First-principles data

Ca5Ga18La6O6PdS36 in P1, no. 1 by HSE06 -> heat of formation -1.53 eV per atom
scheelite-type SrMoO4 in I41/a by r2SCAN+rVV10 -> heat of formation -2.81 eV per atom; vs measured: formation enthalpy -369.8 kcal/mol (298 K)
GaAl7O12 in R-3 by r2SCAN -> heat of formation -3.15 eV per atom
sodium metaborate in R-3c, no. 167 by r2SCAN -> heat of formation -2.44 eV per atom; vs measured: formation enthalpy -1958.1 kJ/mol for Na2B2O4, or -2.5368 eV/atom (298 K)
AsLaNiO in P4/nmm, no. 129 by r2SCAN -> heat of formation -2.05 eV per atom
Li5CoN3 (lithium cobalt nitride) in C222_1, no. 20 by r2SCAN -> heat of formation -0.41 eV per atom
Lu3Y3Ni2 in Pmc21 by r2SCAN -> heat of formation -0.22 eV per atom
calcium magnesium silicide in P-62m, no. 189 by r2SCAN -> heat of formation -0.49 eV per atom
Ba2YNbO6 in Fm-3m by PBEsol -> heat of formation -3.19 eV per atom
In3TaSe4 (indium tantalum selenide) in I-43m, no. 217 by r2SCAN+rVV10 -> heat of formation -0.54 eV per atom
SrSn3O4 (strontium tin oxide) in P-62c, no. 190 by r2SCAN -> heat of formation -1.83 eV per atom
Mg2CoNiIr2 intermetallic in Ama2, no. 40 by r2SCAN -> heat of formation -0.27 eV per atom
hexagonal niobium disilicide by r2SCAN -> heat of formation -0.54 eV per atom; vs measured: formation enthalpy -32.1 kcal/mol (298 K)
Ti4Co7Ge4 (titanium cobalt germanide) in P-43m, no. 215 by r2SCAN -> heat of formation -0.50 eV per atom
Mn8O40Si15W in P-1, no. 2 by r2SCAN+U -> heat of formation -2.73 eV per atom
Pd4HgSb12 in Im-3 by r2SCAN+rVV10 -> heat of formation -0.23 eV per atom
NbAu2 intermetallic in P6/mmm, no. 191 by BEEF-vdW -> heat of formation -0.06 eV per atom
BaCdO2 (barium cadmium oxide) in Pnma, no. 62 by r2SCAN -> heat of formation -2.05 eV per atom
ordered Ge0.1Si0.9 in R-3m, no. 166 by HSE06+D3 -> heat of formation 0.01 eV per atom
La4C9 (lanthanum carbide) in I-43d, no. 220 by r2SCAN -> heat of formation -0.26 eV per atom
chalcopyrite magnesium silicon arsenide by r2SCANh -> heat of formation -0.44 eV per atom
AsBa4Ca4LaS16Sr8 in I4/m, no. 87 by r2SCAN+rVV10 -> heat of formation -2.39 eV per atom
AgBe4VO7 (silver beryllium vanadium oxide) in P6_3mc, no. 186 by r2SCAN -> heat of formation -2.46 eV per atom
F4O20SbSr8Ta3Zn4 in P1, no. 1 by r2SCAN+rVV10 -> heat of formation -3.02 eV per atom
Cu3HfSe4 (copper hafnium selenide) in P-43m, no. 215 by r2SCAN -> heat of formation -0.63 eV per atom
As2SSe2 in P2_1/m, no. 11 by r2SCAN+rVV10 -> heat of formation -0.11 eV per atom
Rh2HfSn intermetallic in I4/mmm, no. 139 by r2SCAN -> heat of formation -0.81 eV per atom
K2FeAlO4 (potassium iron aluminum oxide) in C222_1, no. 20 by r2SCAN+U -> heat of formation -2.30 eV per atom
TiV5W3Ag intermetallic in Pmma, no. 51 by r2SCAN -> heat of formation -0.04 eV per atom
Ti2Nb4N3Cl5F in Pc by r2SCAN+D4 -> heat of formation -1.70 eV per atom
Mg2ZnBeTe4 (magnesium zinc beryllium telluride) in I-4, no. 82 by r2SCAN+rVV10 -> heat of formation -0.74 eV per atom
Ti4Co7Si4 (titanium cobalt silicide) in Fd-3m, no. 227 by r2SCAN -> heat of formation -0.65 eV per atom